- GaSnO3Cl (R-3): r2SCAN+rVV10 highest hole effective mass in any crystal direction 28.86 m_0, VB1–VB2 splitting at the VBM 0.16 eV, smallest splitting between the lowest and next conduction bands near the conduction band minimum 2.55 eV, minimum energy spacing between the highest and second-highest valence bands near the band edge 0.00 eV
- thorium tungstate (ThW2O8) (I-4): DFT (r2SCAN) highest hole effective mass in any crystal direction 7.53 m_0, VB1–VB2 splitting at the VBM 0.22 eV, smallest splitting between the lowest and next conduction bands near the conduction band minimum 0.38 eV, minimum energy spacing between the highest and second-highest valence bands near the band edge 0.00 eV
- Pb3Cu2Si2S8 (C2): r2SCAN+rVV10 highest hole effective mass in any crystal direction 10.44 m_0, VB1–VB2 splitting at the VBM 0.12 eV, smallest splitting between the lowest and next conduction bands near the conduction band minimum 0.41 eV, minimum energy spacing between the highest and second-highest valence bands near the band edge 0.02 eV, energy of the lowest opposite-spin conduction state above the conduction band minimum 0.00 eV, depth of the highest opposite-spin valence state below the valence band maximum 0.00 eV
- iodine pentafluoride (IF5) (I4): DFT (r2SCAN) highest hole effective mass in any crystal direction 28.12 m_0, VB1–VB2 splitting at the VBM 1.08 eV, smallest splitting between the lowest and next conduction bands near the conduction band minimum 0.92 eV, minimum energy spacing between the highest and second-highest valence bands near the band edge 0.92 eV
- stolzite (lead tungstate): r2SCAN+rVV10 highest hole effective mass in any crystal direction 3.66 m_0, VB1–VB2 splitting at the VBM 0.59 eV, smallest splitting between the lowest and next conduction bands near the conduction band minimum 0.37 eV, minimum energy spacing between the highest and second-highest valence bands near the band edge 0.17 eV
- CsSn2O2F5 (Cmmm): r2SCAN+rVV10 (remark: or more) highest hole effective mass in any crystal direction 50 m_0
- vacancy-ordered double perovskite Cs2SnCl6 (Fm-3m): r2SCAN+rVV10 highest hole effective mass in any crystal direction 2.47 m_0, VB1–VB2 splitting at the VBM 0.00 eV, smallest splitting between the lowest and next conduction bands near the conduction band minimum 3.84 eV, minimum energy spacing between the highest and second-highest valence bands near the band edge 0.00 eV
- Sn2OIF (Cmme): r2SCAN+rVV10 highest hole effective mass in any crystal direction 2.00 m_0, VB1–VB2 splitting at the VBM 0.16 eV, smallest splitting between the lowest and next conduction bands near the conduction band minimum 0.02 eV, minimum energy spacing between the highest and second-highest valence bands near the band edge 0.00 eV
- Na2ZrBr6 (R-3): DFT (r2SCAN) highest hole effective mass in any crystal direction 2.65 m_0, VB1–VB2 splitting at the VBM 0.29 eV, smallest splitting between the lowest and next conduction bands near the conduction band minimum 0.00 eV, minimum energy spacing between the highest and second-highest valence bands near the band edge 0.15 eV, energy of the lowest opposite-spin conduction state above the conduction band minimum 0.00 eV, depth of the highest opposite-spin valence state below the valence band maximum 0.00 eV
- ZrSnO4 (P2/c): r2SCAN+rVV10 highest hole effective mass in any crystal direction 3.87 m_0, VB1–VB2 splitting at the VBM 0.22 eV, smallest splitting between the lowest and next conduction bands near the conduction band minimum 0.32 eV, minimum energy spacing between the highest and second-highest valence bands near the band edge 0.00 eV
- Ca2HgBr6 (R-3): DFT (r2SCAN) highest hole effective mass in any crystal direction 8.28 m_0, VB1–VB2 splitting at the VBM 0.23 eV, smallest splitting between the lowest and next conduction bands near the conduction band minimum 3.10 eV, minimum energy spacing between the highest and second-highest valence bands near the band edge 0.00 eV, energy of the lowest opposite-spin conduction state above the conduction band minimum 0.00 eV, depth of the highest opposite-spin valence state below the valence band maximum 0.00 eV
- HgZn2F6 (Pbcn): r2SCAN+rVV10 highest hole effective mass in any crystal direction 23.11 m_0, VB1–VB2 splitting at the VBM 0.02 eV, smallest splitting between the lowest and next conduction bands near the conduction band minimum 0.42 eV, minimum energy spacing between the highest and second-highest valence bands near the band edge 0.00 eV, energy of the lowest opposite-spin conduction state above the conduction band minimum 0.00 eV, depth of the highest opposite-spin valence state below the valence band maximum 0.00 eV